First-principles data

1. alpha-Al2O3 (R-3c), Cl on O's site next to Si on Al's site, charge +1, spin 1/2, about C1 symmetry, nucleus: O with 3 Al at 1.80 to 1.94 Å, 2.42 Å from the atom with the most spin: r²SCAN on HSE06 geometries (remark: this charge is never the stable one) ¹⁷O NQCC 2.22 MHz, Voronoi spin population of the atom 0.080 electrons
2. gas-phase reaction W(OH)Cl4 + H2O → W(OH)2Cl3 + HCl: ωB97M-V//ωB97X-D3(BJ) Eckart tunneling coefficient of the highest-lying transition state at 100 °C 1.2, Eckart tunneling coefficient of the highest-lying transition state at 200 °C 1.1, Eckart tunneling coefficient of the highest-lying transition state at 300 °C 1.1, Eckart tunneling coefficient of the highest-lying transition state at 400 °C 1.1
3. cubic indium(III) phosphide (F-43m), complex formed by the phosphorus vacancy and silicon incorporated on the indium sublattice, lowest-energy configuration for each charge state: HSE06 hybrid DFT relaxation volume of the defect with charge 0 -26.2 Å3, minimum dE_f/dε over defect orientations for biaxial tensile strain in the (001) plane, charge state 0 72 meV/%, biaxial strain coefficient of the defect formation energy ((001) plane, tensile positive), highest value over all orientations, charge state 0 172 meV/%, dE_f/dε for uniaxial stress ∥ [110] (ε > 0 in tension, q = 0, min. over orientations) -3 meV/%, dE_f/dε for uniaxial stress ∥ [110] (ε > 0 in tension, q = 0, max. over orientations) 157 meV/%
4. SnF4(001) facet, reaction Sn(NMe2)2* + F* + Ga(NMe2)3(g) → Sn(NMe2)3* + GaF(NMe2)2(g) at a top Sn atom (originally bonded to 6 F), 1.65 nm² slab cell: RPBE//r²SCAN+rVV10 (remark: not checked against measurements; a state may be metastable) ΔE_rxn for the ligand-uptake step -0.45 eV
5. bare (111)-oriented Ir, band of the symmetric C-H stretch of CH2 bonded to C and Ir (one mode per cell) at the reacting site after the step Ru(EtCp)2 → C14H17Ru* + H* (Ru(EtCp)2 dissociates at a C-H bond of an ethyl's CH3), 1.0 nm² per periodic cell: DFT (PBEsol) (remark: such values missed their lab check in r2SCAN+rVV10; the product may have lower forms) harmonic frequency 2906 cm^-1
6. antipolar orthorhombic Pbca Hf0.5Zr0.5O2 with a cerium cation fraction of 12.5%, epitaxial constraint: polar phase (111), biaxial strain -2%, orientation of lowest energy for this phase, 1 SQS, Hf14Zr14Ce4O64: DFT-LDA (remark: not checked against measurements) pseudocubic short-axis length 5.004 Å, bpc (apc ≤ bpc ≤ cpc) 5.048 Å, max(apc, bpc, cpc) 5.182 Å
7. rutile GeO2 (P42/mnm), N on O's site next to Si on Ge's site, charge 0, spin 1/2, about C2v symmetry, nucleus: Si with 5 O at 1.80 to 1.81 Å and 1 N at 1.89 Å, part of the defect, 1.89 Å from the atom with the most spin: DD-PBE0 on HSE06 geometries (remark: the isotropic part lacks core polarization) Si-29 contact hyperfine constant 27.6 MHz, silicon-29 dipolar hyperfine coupling constant (A∥ − A_iso)/2 -0.05 MHz
8. amorphous InGaZnO4 cooled from the melt at 3 K/ps, O atom (bonded to 1 In and 2 Ga; 2.78 Å from the defect) at an O vacancy with one H 2.2 Å away (charge -1; as H on metal; the missing O was bonded to 1 In, 1 Ga and 2 Zn; the metals nearest to the vacant site are Ga at 1.7 Å, Zn at 1.8 Å, Zn at 2.3 Å, In at 2.4 Å and Zn at 2.9 Å): r2SCAN meta-GGA (remark: not checked against measurements; a learned potential made the glass; metals trap two of the electrons, and in HSE06 such forms are almost never as stable as charge +1; without the cell's charged background, about 0.2 eV higher per unit of positive charge; with the core hole its sign may differ) initial-state O 1s core-level binding energy shift relative to the O average in the defect-free film 0.08 eV, O 1s BE shift (initial state only, same atom, defective minus pristine) -0.14 eV
9. gaseous BH2(OtBu), name: (tert-butoxy)borane: binary-encounter-Bethe (BEB) theory on G0W0 levels//ωB97X-D3(BJ) (remark: this method missed its lab check) maximum total electron-impact ionization cross section 15.4 Å²
10. wurtzite Al0.75Sc0.25N with Si on 6.25% of the cation sites and compensating vacancies on 2.08% of the cation sites, (0001) film at -1% biaxial strain, one quasi-random Al32Sc12Si3N48 cell, uniform polarization reversal through the layered hexagonal structure: DFT-LDA (remark: the same calculation in r2SCAN+rVV10 missed its lab check; real films switch at far lower fields) theoretical intrinsic coercivity from the steepest slope of the polarization-reversal path, forward 28.2 MV/cm, ideal coercive field from the steepest point of the switching energy profile, backward 29.2 MV/cm
11. Mo((CH3)3CN)2(NH3)* → Mo((CH3)3CN)2(NH2)* + H* on Mo/N-terminated β-Mo2N(001): RPBE//rev-vdW-DF2 (remark: this method puts whole depositions too far uphill; the program warned about an electronic state) reaction energy for separately adsorbed reactants and products -0.44 eV
12. monolayer of SnS-type SnSiSe2 whose upper sublayer holds Si and Se and whose lower sublayer holds Sn and Se, uniform polarization reversal at fixed lattice: DFT (PBEsol) (remark: not checked against measurements; the gap closes away from the polar form, so it's sensitive to the k-mesh) energy barrier ΔE for ferroelectric switching 104.17 meV per 4-atom cell
13. reaction Al(CH3)(Cp)* → Al(Cp)* + CH3* on Ni2Al3(10-11): non-spin-polarized r²SCAN+rVV10//rev-vdW-DF2 in VASP (remark: the same calculation in rev-vdW-DF2 missed its lab check; these minima needn't be the lowest) forward activation energy from the local minimum immediately preceding the transition state 0.213 eV, barrier of the reverse reaction from the nearest minimum on the product side of the transition state 0.050 eV
14. ZnSnO3 glass, reaction Sn-O + H2O → Sn-OH + H-O of one molecule with one Sn-O bond, for one 2.15 Å Sn–O bond chosen for a low-energy transition state, attacked Sn bonded to 6 O, leaving O bonded to 2 Sn and 1 Zn at 102° and 103° to that bond: r²SCAN on r²SCAN+rVV10 geometries (remark: barely checked against measurements; a learned potential made the glass; other bonds change too; probably about 0.2 eV too low, to judge by coupled cluster on molecules; the search is unsure in glasses with a metal; the attacked bond doesn't fully break) barrier height ΔE‡ relative to the infinitely separated molecule and glass 0.51 eV, barrier height from the molecule's lowest-energy configuration adjacent to the bond 0.76 eV
15. wurtzite Al0.67Sc0.33N(0001) film sandwiched between two Mo(110) electrodes under short-circuit boundary conditions, 8 cation planes thick, ordered alloy with zigzag chains of the rarer cation, bcc Mo strained to fit the film, abrupt single-domain model, with W in place of the metal of the electrode's first plane at its top interface: RPBE on r²SCAN+rVV10 geometries (remark: not checked against measurements; such voltages were far off in lab checks, mostly with the wrong sign) internal bias voltage at zero displacement field (top minus bottom electron barrier height) -0.01 V
16. reaction Co(acac)3* → Co(CH3C(O)CHC(CH2)O)(acac)2* + H* on Si-terminated CoSi2(111) precovered with 6.1 H per nm², 1.49 nm² cell, acac: acetylacetonate: harmonic transition-state theory on optB88-vdW//rev-vdW-DF2 (remark: the same calculation in rev-vdW-DF2 missed its lab check on clean surfaces' barriers; any barrier to entering the layer is left out; may be too fast, as any rise to the separated fragments isn't counted) decadic logarithm of the reactive sticking coefficient at 300 °C in the absence of blocking by the layer -4.9